CoAgSi<sub>2</sub> (cobalt silver silicide) (Pmn2<sub>1</sub>), 3 GPa | DFT (PBEsol) | a-axis length 3.126 angstrom | lattice parameter b 5.670 angstrom | c lattice constant 6.072 angstrom | ρ 6.881 g/cm3 | average nearest-neighbor distance 2.328 angstrom | shortest Ag nearest-neighbour distance 2.391 angstrom
Ge<sub>2</sub>FeTaO<sub>6</sub> (P4/mmm) | DFT (PBE) | density of states within about 0.2 eV of the Fermi energy 0.434 states/eV per atom | spin polarisation in the vicinity of the Fermi level -74.39 % | largest local magnetic moment (spin contribution) 2.173 μ_B
HfSeS (P-3m1), ε<sub>biax</sub> = +1.5% in the (0001) plane | r²SCAN+rVV10 | conduction-band effective mass 0.58 m_0
intermetallic Tb<sub>2</sub>Gd<sub>3</sub>Hg<sub>3</sub> (P6<sub>3</sub>/mcm) | PBE+U | a-axis length 9.012 angstrom | c lattice constant 6.605 angstrom
w-boron nitride | optB88-vdW | C33 1016 GPa | C44 332.9 GPa | ν<sub>VRH</sub> 0.117 | Vickers hardness (empirical model) 58.15 GPa | longitudinal wave velocity of the polycrystalline aggregate 16.03 km s⁻¹ | aggregate shear-wave velocity V<sub>S</sub> 10.56 km s⁻¹; vs experiment: Knoop hardness = 3400 kgf/mm² (wurtzite), longitudinal speed of sound = 16000 m/s, or 16 km/s (wurtzite, orientational average, inelastic X-ray scattering), transverse speed of sound = 11450 m/s, or 11.45 km/s (wurtzite, orientational average, inelastic X-ray scattering); BN (cubic, F-43m): Poisson's ratio = 0.121 (298 K, isotropic aggregate average from single-crystal elastic constants)
InPbS (R-3m), at 2 GPa | rev-vdW-DF2 | density of states within about 0.2 eV of the Fermi energy 0.542 states/eV per atom
chromium oxide bromide, nanosheet, ε<sub>biax</sub> = -1.5% in plane | DFT (PBEsol) | average nearest-neighbor distance 2.110 angstrom | thickness excluding van der Waals radii 5.384 angstrom | shortest Br nearest-neighbour distance 2.447 angstrom | maximum distance from Br to its first-shell neighbors 2.447 angstrom
Cd2SSe (P-4m2), on the lattice of Hg2SSe | MACE-MPA-0 (machine-learned potential) (remark: without LO-TO splitting) | maximum zone-center phonon frequency (no LO-TO splitting) 217 cm⁻¹
SiGe (P3m1), [0001] axis strained by +2%, remaining dimensions unchanged | r2SCAN meta-GGA | strain-induced change in total energy 4.963 meV atom⁻¹ | axial stress under uniaxial loading (tensile positive) 3.527 GPa
WSnTe<sub>4</sub> (tungsten tin telluride) (P3m1) | optB88-vdW | density of states within about 0.2 eV of the Fermi energy 0.522 states/eV per atom
marcasite-type iron diselenide (Pnnm) | GW (G₀W₀@PBE) | calculated electronic band gap 0.7 eV; vs experiment: band gap = 0.9 eV
Co<sub>3</sub>Ni<sub>3</sub>Sn<sub>4</sub>S<sub>4</sub> (cobalt nickel tin sulfide) (Cm), ε<sub>biax</sub> = +0.8% in the (001) plane | DFT (PBEsol) | maximum distance from Ni to its first-shell neighbors 2.182 angstrom | strain perpendicular to the (001) plane -0.746 %